KH₂PO₃S [Cm, no. 8], (100) plane strained biaxially by +2% | DFT-PBE | me* 0.46 m0
NbLiO₃ [C2/m, no. 12], (010) plane strained biaxially by -0.75% | DFT-PBE (remark: doubtful) | me* 3.93 m0
In3GaSe3S [P3m1] | PBE+D3(BJ) | me* 0.09 m0
Zn3SSe2 [P3m1], +1% uniaxial strain along [1-100], other dimensions held | DFT-PBEsol | me* 0.11 m0